Relaxed structures from a DFT study of Sb on P's site at the In core of the 90° Shockley partial in InP (F-43m)

They can include metastable forms and reference structures, such as a clean host or a free molecule. Learned potentials proposed many of the starting structures, and made any amorphous part.

The defect in the dipole's cell (In288P287Sb), relaxed in r2SCAN:
576
Lattice="20.4103 -20.5032 0.021 22.9027 20.5032 -0.0398 0 0 16.707" pbc="T T T"
P 11.428 -10.686 0.037
P 21.139 -7.26 0.002
P 28.302 -7.268 0
In 8.949 -6.37 0.02
In 23.548 -6.397 -0.001
In 30.701 -6.436 0.022
P 30.78 -3.869 0.008
P 37.685 -3.933 -0.001
P 16.518 -3.845 0.01
P 23.701 -3.836 -0.005
In 3.919 -2.977 0.026
In 18.955 -2.983 0.004
P 19.38 -0.449 -0.005
In 1.089 0.431 0.008
P 36.875 2.934 -0.007
P 22.079 2.992 -0.01
In 17.378 3.899 -0.007
In 24.494 3.868 -0.013
P 17.441 6.443 0.003
P 24.602 6.422 -0.006
P 31.885 6.357 0.042
In 34.311 7.239 -0.001
In 19.832 7.281 -0.005
In 27.022 7.268 0
P 12.647 9.79 -0.015
P 19.839 9.831 0.003
P 27.053 9.829 -0.006
In 15.04 10.623 0.031
In 22.233 10.692 -0.009
In 29.474 10.684 0.007
P 22.177 13.249 -0.015
P 29.438 13.247 -0.011
In 17.388 14.022 -0.004
In 24.581 14.103 -0.02
P 24.42 16.658 -0.03
In 19.629 17.493 -0.032
P 8.846 -3.813 0.063
P 3.509 -0.436 0.074
In 8.18 0.435 0.054
In 31.867 3.779 0.115
P 15.003 13.172 0.087
In 14.553 0.592 0.191
In 33.181 -3.091 0.287
P 33.929 -0.619 0.901
In 12.059 0.593 1.454
P 36 -0.632 1.742
P 12.757 -3.716 1.925
In 12.676 -6.295 2.03
P 30.054 -0.499 2.006
In 25.396 0.448 1.991
In 40.835 0.45 2.041
P 11.426 3.036 2.009
In 6.75 3.906 2.035
In 13.788 3.939 2.045
In 9.063 7.28 2.028
P 17.618 -17.505 2.089
In 20.029 -16.645 2.095
P 19.909 -14.091 2.092
P 27.078 -14.053 2.067
In 15.031 -13.265 2.099
In 22.315 -13.236 2.091
P 15.04 -10.686 2.096
P 22.284 -10.68 2.087
P 29.446 -10.681 2.075
In 31.856 -9.903 2.087
In 10.219 -9.764 2.118
In 17.467 -9.823 2.096
In 24.684 -9.82 2.085
P 31.842 -7.364 2.092
P 17.524 -7.258 2.102
P 24.722 -7.266 2.084
P 10.235 -7.178 2.105
In 19.949 -6.403 2.093
In 27.121 -6.423 2.083
P 27.231 -3.865 2.074
P 5.212 -3.809 2.109
P 20.115 -3.844 2.102
In 36.507 -3.146 2.101
In 22.536 -2.966 2.082
In 29.625 -3.041 2.093
In 15.286 -2.927 2.058
P 15.911 -0.44 2.115
P 22.958 -0.425 2.059
In 4.772 0.435 2.133
In 18.285 0.426 2.106
P 4.387 2.983 2.07
P 18.51 2.983 2.08
P 25.714 2.995 2.062
In 35.544 3.717 2.082
In 28.167 3.828 2.072
In 20.902 3.855 2.082
P 35.511 6.311 2.074
P 21.007 6.412 2.085
P 28.246 6.395 2.082
P 13.84 6.473 2.08
In 30.679 7.242 2.133
In 16.244 7.26 2.092
In 23.406 7.282 2.084
P 16.243 9.805 2.115
P 23.437 9.841 2.082
P 30.708 9.824 2.097
In 18.633 10.659 2.093
In 25.847 10.701 2.082
P 18.58 13.211 2.094
P 25.809 13.262 2.073
In 20.965 14.083 2.077
In 28.224 14.134 2.079
P 20.819 16.639 2.061
In 23.201 17.512 2.057
P 22.825 20.059 2.05
In 34.222 -6.545 2.222
In 7.642 -2.912 2.169
P 7.227 -0.372 2.259
P 33.034 2.882 2.252
P 34.16 -4.006 2.408
In 32.354 0.415 2.653
P 12.319 -0.415 3.852
In 28.835 0.43 4.038
In 37.076 0.423 3.992
In 11.653 -2.881 4.087
P 26.453 -0.438 4.129
P 39.552 -0.439 4.056
P 14.926 2.973 4.118
P 36.847 2.965 4.149
P 7.873 3.11 4.141
In 39.284 3.84 4.13
In 10.267 3.937 4.108
P 10.255 6.479 4.117
P 24.424 16.65 4.142
In 19.621 17.524 4.134
P 21.222 -17.515 4.181
In 23.623 -16.657 4.183
P 16.276 -14.105 4.18
P 23.502 -14.103 4.178
In 18.696 -13.246 4.178
In 25.896 -13.245 4.171
P 11.425 -10.681 4.195
P 18.679 -10.687 4.177
P 25.851 -10.694 4.173
In 28.249 -9.873 4.168
In 13.837 -9.764 4.173
In 21.092 -9.829 4.176
P 21.145 -7.272 4.174
P 28.247 -7.331 4.173
P 13.864 -7.18 4.152
In 30.659 -6.596 4.186
In 16.315 -6.363 4.182
In 23.549 -6.403 4.171
In 9.034 -6.235 4.195
P 30.641 -4.072 4.166
P 37.69 -3.908 4.204
P 16.439 -3.8 4.189
P 23.699 -3.847 4.166
P 9.073 -3.63 4.202
In 3.925 -2.988 4.185
In 18.906 -2.963 4.177
In 26.1 -2.985 4.161
P 3.526 -0.444 4.175
P 19.371 -0.432 4.232
In 1.123 0.437 4.151
In 14.718 0.401 4.191
In 21.8 0.438 4.175
P 29.36 2.949 4.183
P 22.092 2.99 4.164
In 17.314 3.83 4.161
In 24.508 3.859 4.154
P 17.409 6.388 4.179
P 24.619 6.422 4.164
P 31.881 6.353 4.244
In 19.803 7.248 4.172
In 34.312 7.236 4.164
In 12.652 7.285 4.167
In 27.037 7.285 4.166
P 12.638 9.825 4.173
P 19.827 9.804 4.177
P 27.081 9.854 4.165
In 15.047 10.609 4.211
In 22.221 10.677 4.171
In 29.503 10.738 4.176
P 22.17 13.234 4.164
P 29.509 13.32 4.159
In 17.388 14.039 4.188
In 24.571 14.095 4.158
In 31.852 3.774 4.333
P 15.022 13.149 4.264
In 8.352 0.592 4.384
In 32.926 -3.128 4.489
P 32.254 -0.638 5.128
In 10.841 0.587 5.652
P 30.177 -0.633 5.949
P 36.117 -0.505 6.138
In 40.806 0.434 6.145
P 20.122 -3.848 6.247
In 29.585 -3.127 6.239
In 7.607 -2.918 6.24
In 25.367 0.463 6.245
P 11.432 3.036 6.173
In 20.894 3.841 6.248
In 13.823 3.855 6.22
In 28.133 3.858 6.244
P 13.834 6.412 6.237
In 9.064 7.276 6.218
P 25.8 13.245 6.243
In 20.966 14.092 6.248
In 28.214 14.112 6.24
P 20.816 16.65 6.223
In 23.2 17.524 6.221
P 22.833 20.075 6.189
P 17.594 -17.517 6.261
In 20.012 -16.658 6.265
P 19.899 -14.101 6.27
P 27.078 -14.058 6.272
In 15.073 -13.221 6.267
In 22.307 -13.246 6.266
P 15.056 -10.656 6.254
P 22.276 -10.689 6.267
P 29.447 -10.68 6.259
In 31.851 -9.881 6.287
In 10.221 -9.767 6.28
In 17.482 -9.813 6.262
In 24.675 -9.829 6.26
P 17.536 -7.255 6.253
P 24.708 -7.275 6.263
P 31.841 -7.34 6.299
P 10.235 -7.181 6.278
In 27.11 -6.452 6.265
In 19.959 -6.402 6.259
In 12.675 -6.296 6.265
P 27.194 -3.898 6.262
P 5.191 -3.838 6.261
P 12.746 -3.711 6.272
In 36.499 -3.052 6.277
In 22.542 -2.974 6.253
In 15.255 -2.912 6.299
P 6.982 -0.43 6.314
P 22.964 -0.436 6.259
In 4.614 0.43 6.295
In 18.13 0.432 6.305
P 4.377 2.988 6.257
P 18.489 2.978 6.253
P 25.695 3.007 6.253
In 35.637 3.839 6.277
In 6.751 3.897 6.253
P 21.002 6.402 6.257
P 28.235 6.418 6.262
P 35.56 6.397 6.25
In 16.229 7.242 6.269
In 23.405 7.268 6.251
In 30.666 7.269 6.307
P 16.239 9.792 6.296
P 23.434 9.828 6.256
P 30.703 9.843 6.271
In 18.631 10.645 6.265
In 25.845 10.685 6.253
P 18.588 13.196 6.266
In 34.233 -6.535 6.368
P 15.67 -0.376 6.411
P 33.218 2.938 6.432
P 34.185 -3.99 6.487
In 33.841 0.462 6.824
P 10.566 -0.427 8.036
In 29.133 0.435 8.191
In 37.355 0.402 8.17
In 25.892 -13.202 8.348
In 13.847 -9.8 8.35
In 28.275 -9.823 8.345
P 13.901 -7.23 8.326
In 16.342 -6.396 8.347
P 8.846 -3.812 8.323
P 16.519 -3.845 8.326
P 23.701 -3.836 8.348
In 3.921 -2.977 8.343
In 18.955 -2.983 8.341
In 26.106 -2.96 8.342
In 11.268 -2.893 8.262
P 39.739 -0.454 8.28
P 19.38 -0.448 8.34
P 26.649 -0.432 8.259
In 21.78 0.444 8.326
P 36.875 2.934 8.346
P 7.933 3.002 8.317
P 22.079 2.993 8.341
P 29.393 2.976 8.31
P 15.008 3.109 8.332
In 10.297 3.901 8.271
In 17.383 3.902 8.347
In 24.494 3.868 8.339
In 39.287 3.854 8.324
P 10.254 6.446 8.299
P 24.602 6.423 8.347
In 12.656 7.249 8.324
In 34.311 7.24 8.341
In 19.834 7.282 8.348
P 12.647 9.791 8.338
P 27.054 9.829 8.348
In 22.234 10.693 8.343
P 22.177 13.249 8.338
P 29.438 13.247 8.337
In 17.388 14.023 8.349
In 24.581 14.103 8.332
P 24.422 16.658 8.307
In 19.63 17.493 8.323
P 21.209 -17.517 8.355
In 23.604 -16.648 8.356
P 16.278 -14.09 8.361
P 23.505 -14.091 8.355
In 18.698 -13.235 8.36
P 11.427 -10.685 8.363
P 18.674 -10.674 8.358
P 25.871 -10.652 8.35
In 21.089 -9.82 8.355
P 21.139 -7.26 8.355
P 28.302 -7.268 8.354
In 8.949 -6.369 8.368
In 23.548 -6.397 8.353
In 30.701 -6.435 8.376
P 30.78 -3.868 8.363
P 37.686 -3.933 8.353
P 3.509 -0.436 8.411
In 1.09 0.431 8.35
In 8.176 0.433 8.376
P 17.443 6.445 8.356
P 31.885 6.357 8.391
In 27.022 7.268 8.353
P 19.84 9.832 8.356
In 15.04 10.623 8.384
In 29.474 10.684 8.363
P 15.003 13.172 8.441
In 14.562 0.595 8.543
In 31.867 3.78 8.466
In 33.181 -3.091 8.642
P 33.929 -0.619 9.256
In 12.071 0.607 9.801
P 36.001 -0.632 10.096
P 12.819 -3.718 10.244
In 25.395 0.446 10.343
P 17.617 -17.505 10.442
In 20.028 -16.644 10.447
P 19.909 -14.091 10.445
P 27.079 -14.062 10.42
In 22.314 -13.235 10.442
P 15.037 -10.686 10.446
P 22.283 -10.679 10.44
P 29.446 -10.683 10.429
In 31.856 -9.904 10.441
In 17.464 -9.821 10.448
In 24.684 -9.82 10.441
P 31.842 -7.365 10.446
P 24.721 -7.265 10.439
P 10.249 -7.216 10.431
In 19.948 -6.401 10.444
In 27.12 -6.423 10.438
In 12.683 -6.297 10.385
P 27.229 -3.864 10.429
P 5.163 -3.82 10.438
P 20.11 -3.841 10.448
In 22.532 -2.965 10.432
In 29.623 -3.041 10.448
In 7.544 -2.866 10.355
In 15.333 -2.925 10.389
P 30.053 -0.5 10.359
P 22.956 -0.426 10.409
In 40.839 0.45 10.393
P 4.377 2.999 10.421
P 11.429 3.044 10.361
P 18.517 2.987 10.434
P 25.713 2.993 10.415
In 35.543 3.718 10.433
In 28.166 3.823 10.425
In 6.751 3.893 10.388
In 13.792 3.945 10.396
In 20.907 3.857 10.435
P 35.509 6.314 10.421
P 21.008 6.413 10.438
P 28.244 6.39 10.435
P 13.842 6.478 10.433
In 9.062 7.278 10.382
In 16.247 7.263 10.445
In 23.407 7.281 10.437
P 23.434 9.84 10.435
P 30.707 9.814 10.449
In 18.634 10.661 10.446
In 25.844 10.697 10.435
P 18.582 13.214 10.448
P 25.807 13.259 10.425
In 20.967 14.086 10.43
In 28.225 14.123 10.428
P 20.827 16.641 10.412
In 23.212 17.514 10.403
P 22.831 20.061 10.399
In 15.029 -13.265 10.451
In 10.227 -9.792 10.453
P 17.521 -7.255 10.452
In 36.509 -3.145 10.456
P 15.928 -0.432 10.464
In 18.298 0.431 10.456
In 4.747 0.457 10.472
In 30.678 7.235 10.484
P 16.244 9.809 10.468
In 34.222 -6.545 10.576
P 7.19 -0.337 10.577
P 33.033 2.882 10.604
P 34.162 -4.006 10.763
In 32.353 0.415 11.006
P 12.375 -0.351 12.21
In 37.079 0.425 12.345
In 11.878 -2.825 12.438
P 39.556 -0.438 12.41
In 28.833 0.428 12.391
P 21.218 -17.515 12.534
In 23.614 -16.647 12.536
P 16.274 -14.103 12.533
P 23.5 -14.095 12.532
In 25.899 -13.25 12.525
In 18.694 -13.244 12.532
P 11.423 -10.688 12.549
P 18.676 -10.685 12.53
P 25.852 -10.698 12.527
In 28.249 -9.874 12.521
In 13.834 -9.769 12.526
In 21.089 -9.828 12.529
P 21.141 -7.269 12.527
P 28.247 -7.332 12.527
P 13.868 -7.183 12.505
In 30.659 -6.597 12.54
In 9.038 -6.387 12.55
In 16.319 -6.359 12.536
In 23.546 -6.402 12.524
P 30.64 -4.072 12.519
P 16.449 -3.797 12.542
P 23.692 -3.846 12.519
In 3.923 -2.973 12.538
In 18.914 -2.962 12.53
In 26.095 -2.986 12.515
P 3.529 -0.431 12.531
P 26.45 -0.439 12.482
In 1.123 0.437 12.505
In 14.764 0.433 12.547
In 21.803 0.438 12.529
P 29.359 2.947 12.537
P 14.942 2.997 12.472
P 22.092 2.988 12.518
P 36.846 2.968 12.503
P 7.872 3.085 12.493
In 17.329 3.844 12.516
In 39.285 3.84 12.484
In 10.261 3.93 12.461
In 24.507 3.854 12.507
P 17.415 6.4 12.533
P 24.613 6.415 12.518
P 10.253 6.474 12.47
In 34.312 7.231 12.518
In 12.65 7.283 12.521
In 19.809 7.255 12.526
In 27.031 7.271 12.52
P 12.638 9.823 12.527
P 19.829 9.81 12.53
P 27.067 9.836 12.519
In 22.223 10.68 12.524
In 29.487 10.705 12.53
P 22.172 13.237 12.517
P 29.487 13.278 12.513
In 17.389 14.04 12.542
In 24.574 14.098 12.511
P 24.426 16.653 12.496
In 19.629 17.525 12.487
P 37.696 -3.907 12.558
Sb 9.113 -3.575 12.565
P 19.376 -0.431 12.586
P 31.88 6.349 12.598
In 15.047 10.609 12.564
P 15.023 13.149 12.618
In 8.342 0.554 12.729
In 31.851 3.771 12.687
In 32.925 -3.128 12.842
P 32.254 -0.638 13.481
In 10.837 0.576 14
P 30.176 -0.634 14.302
P 36.118 -0.505 14.49
In 40.81 0.434 14.5
P 11.426 3.03 14.525
P 22.838 20.076 14.548
P 17.594 -17.516 14.616
In 20.012 -16.658 14.621
P 19.898 -14.101 14.623
P 27.079 -14.069 14.625
In 15.071 -13.221 14.622
In 22.306 -13.245 14.622
P 15.054 -10.655 14.61
P 22.275 -10.687 14.621
P 29.447 -10.683 14.612
In 31.851 -9.882 14.641
In 17.48 -9.812 14.617
In 24.674 -9.829 14.612
P 17.534 -7.253 14.61
P 24.706 -7.275 14.616
In 27.108 -6.452 14.618
In 19.957 -6.401 14.615
In 12.683 -6.301 14.618
P 27.192 -3.898 14.614
P 5.141 -3.849 14.64
P 20.117 -3.846 14.609
In 29.584 -3.128 14.592
In 36.501 -3.052 14.629
In 22.537 -2.974 14.611
P 22.963 -0.436 14.616
In 25.366 0.461 14.6
P 4.368 3.004 14.612
P 18.494 2.982 14.609
P 25.694 3.004 14.608
In 20.897 3.843 14.603
In 35.637 3.841 14.633
In 6.754 3.882 14.606
In 13.817 3.854 14.574
In 28.132 3.854 14.599
P 13.832 6.411 14.591
P 21.002 6.403 14.612
P 28.233 6.412 14.617
P 35.558 6.4 14.609
In 16.228 7.242 14.623
In 9.064 7.272 14.571
In 23.405 7.268 14.605
P 23.431 9.827 14.61
P 30.703 9.832 14.626
In 18.631 10.645 14.619
In 25.841 10.682 14.607
P 18.589 13.197 14.62
P 25.798 13.242 14.598
In 20.967 14.093 14.602
In 28.215 14.101 14.598
P 20.822 16.652 14.579
In 23.209 17.525 14.581
In 10.23 -9.797 14.652
P 31.842 -7.341 14.652
P 10.251 -7.221 14.66
In 34.233 -6.535 14.721
P 12.807 -3.714 14.657
In 15.3 -2.91 14.676
P 6.957 -0.383 14.702
In 18.141 0.436 14.664
In 4.591 0.452 14.664
In 30.665 7.261 14.663
P 16.239 9.792 14.65
P 34.186 -3.99 14.839
In 7.504 -2.869 14.769
P 15.685 -0.37 14.771
P 33.217 2.938 14.786
In 33.841 0.463 15.177
P 10.562 -0.433 16.381
In 29.133 0.435 16.545
In 37.355 0.402 16.523
In 11.267 -2.897 16.61
P 39.739 -0.455 16.634
P 26.649 -0.432 16.614
In 10.298 3.899 16.626
P 21.209 -17.517 16.712
In 23.605 -16.648 16.719
P 16.278 -14.09 16.715
P 23.505 -14.091 16.711
In 18.698 -13.235 16.714
In 25.892 -13.202 16.697
P 18.674 -10.674 16.711
P 25.871 -10.653 16.701
In 13.848 -9.8 16.709
In 21.089 -9.82 16.709
In 28.275 -9.823 16.698
P 13.901 -7.231 16.685
In 16.343 -6.397 16.706
In 26.106 -2.96 16.696
In 21.78 0.444 16.684
P 7.933 3.003 16.682
P 29.394 2.976 16.666
P 15.002 3.106 16.686
In 39.287 3.854 16.678
P 10.254 6.445 16.653
In 12.656 7.248 16.678
